Calculated properties

RhPtGa4 in No. 123
functional: DFT (r2SCAN)
shortest Rh–Ga bond length: 2.53 Å
shortest Pt–Ga bond length: 2.58 Å